First-principles data

At the DFT (PBEsol) level, ordered Mo0.75W0.25N in P-6m2 (+1.6% uniaxial strain along [11-20], other dimensions held) (remark: without LO-TO splitting) shows a highest optical phonon frequency at Γ of 581 cm-1.
According to DFT (r2SCAN), GeO in P213 (remark: without LO-TO splitting) has a highest optical phonon frequency at Γ of 468 cm-1.
At the SevenNet-0 (machine-learned potential) level, PtTa3N in Pm-3m (on the lattice of V3PtN) (remark: without LO-TO splitting) shows a highest optical phonon frequency at Γ of 541 cm-1.
According to PET-OMat-S (machine-learned potential), RuCo2Si2 in I4/mmm (+2% biaxial strain in the (001) plane) (remark: without LO-TO splitting) has a highest optical phonon frequency at Γ of 520 cm-1.
According to DFT-LDA, ordered PbS0.5Te0.5 in I-42d (remark: without LO-TO splitting) has a highest optical phonon frequency at Γ of 202 cm-1.
According to DFT (r2SCAN), Ga5InP3Sb3 in P3m1 (remark: without LO-TO splitting) has a highest optical phonon frequency at Γ of 356 cm-1.
At the DFT (PBEsol) level, TlK2Cl3 in Immm (remark: without LO-TO splitting) shows a highest optical phonon frequency at Γ of 142 cm-1.
At the DFT (PBEsol) level, Y4N2O3 in C2/m (remark: without LO-TO splitting) shows a highest optical phonon frequency at Γ of 678 cm-1.